{"formula": "amorphous In-Ga-Zn-O (In:Ga:Zn = 5:1:3)", "case": "O atom (bonded to 1 In, 1 Ga and 1 Zn; 3.21 Å from the defect) at an O vacancy holding two H (charge +2; as one H on metal and a hydroxyl; the missing O was bonded to 3 In and 1 Ga; nearest metals Ga at 1.8 Å, In at 2.3 Å, In at 2.3 Å, In at 2.3 Å and In at 3.5 Å)", "xc": "r²SCAN", "remark": "such values missed their lab check; a learned potential made the glass", "electric quadrupole coupling constant C_Q of the O-17 nucleus [MHz]": 4.95, "asymmetry ηQ of the quadrupole coupling tensor": 0.23}
{"formula": "Cu–Sr pair (neutral atoms, isolated)", "case": "zero of energy at infinitely separated atoms, lowest electronic state obtained", "xc": "scalar-relativistic MP2", "remark": "not checked against measurements", "pair potential V(r) at r = 0.35 Å [eV]": 4829.5, "pair potential V(r) at r = 0.4 Å [eV]": 3371.3, "pair potential V(r) at r = 0.45 Å [eV]": 2414.5, "pair potential V(r) at r = 0.5 Å [eV]": 1760.3, "pair potential V(r) at r = 0.6 Å [eV]": 999.7, "pair potential V(r) at r = 0.7 Å [eV]": 553.7}